Computed values

We ran r2SCAN+U on cubic CaCu<sub>3</sub>Sn<sub>4</sub>O<sub>12</sub> (Im-3, cubic) and found that its net magnetization is 0.1 μB per atom.
We ran r2SCAN meta-GGA on Sc3Ni3Al (Cmcm) and found that its net magnetization is 0.0 μB per atom.
When cubic Zn<sub>4</sub>OS<sub>3</sub> (P-43m, cubic) is calculated with r2SCAN meta-GGA, the net magnetization is 0.0 μB per atom.
We ran r2SCAN+rVV10 on Hf6PtC4 (C2/m) and found that its net magnetization is 0.0 μB per atom.
We ran r2SCAN+rVV10 on orthorhombic K<sub>2</sub>S<sub>3</sub> (Cmc2<sub>1</sub>, orthorhombic) and found that its net magnetization is 0.0 μB per atom.
When orthorhombic Sn<sub>3</sub>SbTe<sub>2</sub> (Pnma, orthorhombic) is calculated with r2SCAN meta-GGA, the net magnetization is 0.0 μB per atom.
When monoclinic Ho(SH)S (P2<sub>1</sub>/m, monoclinic) is calculated with r2SCAN meta-GGA (remark: 4f moments left out), the net magnetization is 0.0 μB per atom.
We ran r2SCAN+rVV10 on tetragonal Cs<sub>2</sub>HgGeTe<sub>4</sub> (I-42m, tetragonal) and found that its net magnetization is 0.0 μB per atom.
We ran DFT (PBEsol) on tetragonal Nb<sub>5</sub>Sb<sub>4</sub> (I4/m, tetragonal) and found that its net magnetization is 0.0 μB per atom.
We ran r2SCAN meta-GGA on SrLaTa2O3N3 (P1) and found that its net magnetization is 0.0 μB per atom.
We ran r2SCAN+rVV10 on trigonal MgInAlS<sub>4</sub> (P3m1, trigonal) and found that its net magnetization is 0.0 μB per atom.
When tetragonal ZrSiO<sub>4</sub> (I4<sub>1</sub>/amd, tetragonal) is calculated with r2SCANh, the net magnetization is 0.0 μB per atom.
We ran r2SCAN+rVV10 on monoclinic Cu<sub>2</sub>ZnGeTeS<sub>3</sub> (Cm, monoclinic) and found that its net magnetization is 0.0 μB per atom.
When rhombohedral CdBe<sub>3</sub>S<sub>4</sub> (R3m, rhombohedral) is calculated with r2SCAN meta-GGA, the net magnetization is 0.0 μB per atom.
We ran r2SCAN meta-GGA on monoclinic La<sub>2</sub>IrO<sub>6</sub> (P2<sub>1</sub>/c, monoclinic) and found that its net magnetization is 0.0 μB per atom.
When tetragonal ZnCN<sub>2</sub> (I-4m2, tetragonal) is calculated with r2SCAN+rVV10, the net magnetization is 0.0 μB per atom.